DFT results

Q: What does B3LYP-D4/C-PCM give for the first intermediate in the aqueous cleavage of the Al-O bond of Al(OH)2(H2O)-OSi(OH)3 (a cluster model of a silicate of Al) by NH3 (3 further explicit waters, etchant at 1 mol/L, a path on which the metal first binds the new group; at this point: with the bond whole and a new group other than water on the metal)?
A: The angle between the new bond and the bond to the leaving group is 91 degrees.